ordered In0.4Sc0.4Al0.2N in R3m was studied in PET-OMat-S (machine-learned potential), where its lowest q = 0 optical phonon frequency ν_opt (minus sign if imaginary) equals 87.61 cm^-1.